DFT results

We ran DFT-PBE on Co2SSe (P-6m2) and found that its calculated Eg is 0.00 eV.
When PdPtTe2 (P21/m) is calculated with DFT-PBEsol, the calculated Eg is 0.00 eV.
We ran LDA (VWN) on Pb2Sn2TeSSe2 (P4/mmm) ((1,1) superlattice) and found that its calculated Eg is 0.00 eV.
When Zn2SeS (P3m1) (2 + 2 superlattice) is calculated with GW (G0W0 from PBEsol), the calculated Eg is 2.22 eV.
When antiperovskite CdCNi3 is calculated with LAK, the calculated Eg is 0.00 eV. When it is measured, the band gap is 0 eV (cubic anti-perovskite, a metal, no gap).
When InGaAl2N4 (P3m1) ((1,1) superlattice) is calculated with DFT-PBEsol, the calculated Eg is 1.22 eV.
We ran HSE06@PBE on AlGaN2 (P3m1) ((4,4) superlattice) and found that its calculated Eg is 3.76 eV.
When HfNbCN (R3m) ((2,2) superlattice) is calculated with SCAN, the calculated Eg is 0.00 eV.
We ran PBE+D3(BJ) on a sheet of CdI2 (two layers, turned 180°, I over a deeper I) and found that its calculated Eg is 2.31 eV.
We ran DFT (r2SCAN) on WMoS2TeSe (P3m1) ((1,1) superlattice) and found that its calculated Eg is 0.54 eV.
When MoTaS4 (P-6m2) is calculated with DFT (LDA), the calculated Eg is 0.00 eV.
We ran PBE0@PBE on Mg2Zn2S3Se (Cm) (4 + 4 superlattice) and found that its calculated Eg is 4.07 eV.
When HfTaN2 (P-6m2) is calculated with DFT (r2SCAN), the calculated Eg is 0.00 eV.
When Hf2SnSiO8 (Pc) (2 + 2 superlattice) is calculated with PBE0@PBE, the calculated Eg is 5.35 eV.
We ran PBE+D3(BJ) on a sheet of PtSe2 (platinum diselenide) (untwisted bilayer, Se over a subsurface Se site of the other layer) and found that its calculated Eg is 0.23 eV.
When YGaN2 (P3m1) is calculated with LAK, the calculated Eg is 1.63 eV.
We ran PBE0@PBE on a sheet of InS (indium monosulfide) (bilayer, one layer rotated by 180°, S directly above S) and found that its calculated Eg is 2.98 eV.
We ran HSE06@PBE on a sheet of Tl2O (thallium(I) oxide) (parallel bilayer, Tl-on-O stacking) and found that its calculated Eg is 1.26 eV.
We ran HSE06@PBE on Cs2AgBi (Cmcm) and found that its calculated Eg is 1.24 eV.
We ran GW (G0W0 from PBE) on Mg2SeS (P4/mmm) ((1,1) superlattice) and found that its calculated Eg is 3.45 eV.
We ran HSE06@PBE on K2TaNbO6 (Pmm2) ((1,1) superlattice) and found that its calculated Eg is 3.94 eV. Experiment gives KTa0.5Nb0.5O3 (alloy) a band gap of 3.6 eV.
When Ta2AsP (Cm) is calculated with DFT-PBE, the calculated Eg is 0.00 eV.
When InGaNAs (Pm) ((1,1) superlattice) is calculated with DFT (LDA), the calculated Eg is 0.00 eV.
When PbBr2 (lead bromide) (P4_2/mnm) is calculated with GW (G0W0 from LDA), the calculated Eg is 3.77 eV. In the lab, PbBr2 (Pnma) shows a band gap of 4.23 eV (from exciton spectrum).